Calculated properties

an isolated pair of neutral O and Rb atoms, lowest electronic state found, head-on collision, by centre-of-mass energy by scalar-relativistic CCSD(T) (remark: not checked against measurements) => distance of closest approach at 1 eV 1.594 angstrom, distance of closest approach at 3 eV 1.487 angstrom, distance of closest approach at 10 eV 1.284 angstrom, distance of closest approach at 30 eV 1.073 angstrom, distance of closest approach at 100 eV 0.847 angstrom, distance of closest approach at 300 eV 0.640 angstrom
a-In–Ga–Zn–O with cation ratio In:Ga:Zn = 3:1:2, O atom (bonded to 2 In and 1 Zn; 3.30 Å from the defect) at an O vacancy holding one H (charge -1; as H on metal; the missing O was bonded to 1 In, 1 Ga and 2 Zn; nearest metals Zn at 1.9 Å, Ga at 1.9 Å, Zn at 2.4 Å, In at 3.2 Å and Ga at 3.4 Å) by r2SCAN meta-GGA (remark: not checked against measurements; a learned potential made the glass; it may ionize in a larger cell; metals trap two of the electrons, and in HSE06 such forms are almost never as stable as charge +1; without the cell's charged background, about 0.2 eV higher per unit of positive charge; with the core hole its sign may differ) => initial-state O 1s core-level shift (CLS) from the mean O binding energy in the defect-free film -0.59 eV, initial-state oxygen 1s core-electron binding energy minus that of the same atom without the defect 0.12 eV
interstitial Rh solute atom in hydrogenated amorphous silicon carbonitride SiCN:H (39% H), charge 0, mean over cells' lowest sites by r2SCAN+rVV10 on r2SCAN geometries (remark: not checked against measurements; the glass is a bond-switching model) => solution energy referenced to bulk Rh 1.76 eV, solution energy (atomic Rh reference) -4.03 eV
La4CoCd (space group F-43m), r2SCAN structure by PBEsol + Boltzmann transport with a constant mean free path (remark: the same calculation in r2SCAN missed its lab check) => Hall carrier density at 295 K from the absolute value of the average Hall coefficient 0.554 ×10²² cm⁻³, μH(295 K) per nm of mean free path 2.59 cm² V⁻¹ s⁻¹
polar orthorhombic (Pca21) Hf0.5Zr0.5O2 with Pb on 3.12% of the cation sites and compensating vacancies on 1.56% of the O sites, stress-free, one quasi-random Zr16Hf15PbO63 cell, uniform polarization reversal through the tetragonal structure by DFT (PBEsol) (remark: the same calculation in r2SCAN+rVV10 missed its lab check; real films switch at far lower fields) => ideal coercive field from the steepest point of the switching energy profile, forward 11.9 MV/cm, Ec (intrinsic, max. path slope, backward) 7.8 MV/cm
germanium (100)-(2×1) surface with one OH group and one hydrogen atom per dimer and the groups lined up on one side of the row, band of the symmetric N-C stretch of CH3 bonded to N (mixed with the rock of CH3 bonded to N; 3 modes per cell) at the reacting site after the step O-H* + Hf(NMe2)4 → O-Hf(NMe2)3* + HNMe2, 1.3 nm² cell by DFT (PBEsol) (remark: not checked against measurements; the product may have lower forms) => infrared intensity per cell for polarization perpendicular to the surface 7.9 km/mol
β-Si3N4(0001) with 6.0 OH and 6.0 NH per nm², reaction N-H* + butanal → N-(butanal·H)*, 1.50 nm² cell, gas at 10 Pa by transition-state theory on optB88-vdW//r2SCAN+rVV10 (remark: r2SCAN+rVV10 missed its lab check on sticking probabilities; a lower path may exist; the product can fall back, so it assumes a further step that takes 1 s; the slab has a lower form; with estimated vibrations) => lg(r_net / s⁻¹) per site, competing pathways excluded, T = 150 °C -26.2, lg(r_net / s⁻¹) per site, competing pathways excluded, T = 250 °C -24.0, lg(r_net / s⁻¹) per site, competing pathways excluded, T = 350 °C -22.5, lg(r_net / s⁻¹) per site, competing pathways excluded, T = 450 °C -21.4
cleavage of the Si–O bond by HF in water for the Si(OSiH3)F2-OSiH3 cluster model of SiO2, 2 further explicit waters, etchant at 1 mol/L, associative path by PBE0-D3(BJ)/SMD//B3LYP-D4 (remark: this method missed its lab check; in ωB97M-V/SMD it lies below a neighboring minimum, so is no barrier from that side) => relative free energy of the second transition structure (H transfer) at 25 °C, with the sum of the isolated reactants set to zero 35.4 kJ mol⁻¹, Gibbs energy ΔG of the Si–O bond-breaking transition state TS3 at 25 °C referenced to infinitely separated reactants 45.8 kJ mol⁻¹